Computed values

compound; space group; method; formation energy [eV per atom]; experimental value
defect chalcopyrite ZnGa2Te4; No. 82; r2SCAN; -0.5; -
BaGeS3; P21/c; r2SCAN+rVV10; -1.4; -
TbBi3Se6; P21/m; r2SCAN+rVV10; -0.9; -
Ti3B4; Immm; r2SCAN; -1.0; -
niobium beryllium boride (Nb3Be3B); No. 227; r2SCAN; -0.2; -
Th4GeAs3; No. 221; r2SCAN+rVV10; -1.4; -
Ba8Zn7Tc(CO3)8F16; No. 174; r2SCAN; -2.5; -
TlPrS2; R-3m; r2SCAN+rVV10; -1.7; -
LiMn2N3; Cmc21; r2SCAN; -0.4; -
FeTiO3; R3c; HSE06; -2.5; FeTiO3 (R-3): formation enthalpy = -1235.5 kJ/mol (298 K)
yttrium nitride (Y6N); No. 148; r2SCAN; -0.5; -
Sc3Mg3Pd2 intermetallic; No. 189; r2SCAN; -0.5; -
orthorhombic LaInO3; -; r2SCAN; -2.8; -
SrEu2Zn intermetallic; No. 123; r2SCAN+rVV10; -0.1; -
ordered GaSb0.5P0.5; No. 122; HSE06+D3; -0.3; -
Mg2SeS; P-4m2; r2SCAN; -1.6; -
strontium iridium gallium germanide (SrIr4Ga2Ge4); No. 121; r2SCAN; -0.6; -
praseodymium scandium cobalt arsenide (Pr3ScCo8As8); No. 123; r2SCAN; -0.7; -
Mg3MnNi8 intermetallic; No. 160; r2SCAN; -0.2; -
Ta3In intermetallic; No. 223; r2SCAN; 0.1; -
TaSe2; P-6m2; r2SCAN+D4; -0.9; -
barium cobalt rhodium oxide (Ba16Co15RhO48); No. 2; r2SCAN+U; -2.0; -
Zr4FeCo intermetallic; No. 97; r2SCAN; -0.1; -
MnGe2I6; No. 162; r2SCAN+U+rVV10; -0.5; -